Crystal  Space group  Theory  Remark  Mixing energy relative to Si and Ge in the Fd-3m structure [meV atom⁻¹]
zinc-blende Si0.5Ge0.5  -  WC  doubtful: it includes the strain energy of another functional's geometry  18.93
cubic ordered Si0.375Ge0.625  P-43m  DFT-PBEsol  doubtful  20.56